Calculated properties

- O₂ on acac-precovered Ir(211) (1.6 acac/nm²), 1.82 nm² cell, acac: acetylacetonate: rev-vdW-DF2 (remark: an adsorbed state may be short-lived; only a state on top of the layer, and a chemisorbed one may have been missed; the layer has a lower arrangement that the search missed; the search may have missed a lower arrangement of the layer) net atoms-in-molecules (AIM) charge of the adsorbate -0.19 e, work function change upon adsorption, ΔΦ 0.16 eV, ω_max of the adsorbate (harmonic) 1360 cm^-1
- NH₃ adsorbed on the Ru(0001) surface precovered with 6.9 × 10^14 Cl atoms/cm², 1.02 nm² cell: rev-vdW-DF2 net atoms-in-molecules (AIM) charge of the adsorbate 0.18 e, work function change upon adsorption, ΔΦ -0.16 eV, ω_max of the adsorbate (harmonic) 3288 cm^-1